| Crystal | Space group | Functional | Remark | Energy of mixing from As2S2Te and As2S2Se in the I41md structure [meV/atom] |
|---|---|---|---|---|
| orthorhombic ordered As₂S₂Te₀.₅Se₀.₅ | Imm2 | rev-vdW-DF2 | doubtful: the cell and its end members may not have kept one structure | 3.088 |